DFT results

## O1 S1 Zn2 (space group I-42d, tetragonal), (110) slab, 5.2 Å thick film
SevenNet-0 (machine-learned potential) results
surface energy: 0.52 J/m2

## Co5 Pt2 (space group C2/m, monoclinic), (001) slab, 11.4 Å thick film
r²SCAN results
surface energy: 2.03 J/m2

## LaGe (space group Cmcm), (100) surface, 9.1 Å film
HSE06 results
remark: doubtful: it includes the strain energy of another functional's geometry
surface energy: 1.30 J/m2

## Br2 Cr1 (space group P42/mnm, tetragonal), (001) slab, 9.4 Å thick film
HSE06 results
remark: doubtful: it includes the strain energy of another functional's geometry
surface energy: 0.56 J/m2

## Sr2MgBi2 (space group Cmc21), (110) surface, 18.8 Å film
r2SCAN+D3(BJ)-ATM results
surface energy: 0.87 J/m2

## As1 Mo1 P1 (space group C2/m, monoclinic), (110) slab, 8.9 Å thick film
r2SCAN+SOC results
remark: doubtful: it includes the strain energy of another functional's geometry
surface energy: 1.30 J/m2

## L12 TaCo3, (311) slab, 6.5 Å thick film
r²SCAN results
remark: doubtful: it includes the strain energy of another functional's geometry
surface energy: 2.79 J/m2

## In2 Ta1 Ti3 (space group P4/mmm, tetragonal), (110) slab, 7.0 Å thick film
WC results
remark: doubtful: it includes the strain energy of another functional's geometry
surface energy: 1.82 J/m2

## Cu2 Sr2 Zn1 (space group Immm, orthorhombic), (100) slab, 4.2 Å thick film
HSE06 results
remark: doubtful: it includes the strain energy of another functional's geometry
surface energy: 0.56 J/m2

## La1 Pd1 Ru1 Si2 (space group I-4m2, tetragonal), (100) slab, 10.3 Å thick film
vdW-DF2 results
remark: doubtful: it includes the strain energy of another functional's geometry
surface energy: 1.21 J/m2

## Ir2 La5 Zn5 (space group C2/m, monoclinic), (100) slab, 11.5 Å thick film
PET-OMat-S (machine-learned potential) results
surface energy: 0.80 J/m2

## Au2 Nb1 (space group P6/mmm, hexagonal), (10-10) slab, 8.0 Å thick film
HSEsol+SOC results
remark: doubtful: it includes the strain energy of another functional's geometry
surface energy: 2.47 J/m2